DFT results

r²SCAN, of the electrons alone, at long wavelengths run on Na2BeF4 (Fddd) finished: refractive index = 1.334, birefringence = 0.004
r²SCAN, of the electrons alone, at long wavelengths run on CuAsP (P2_1/c) finished: refractive index = 4.010, birefringence = 0.221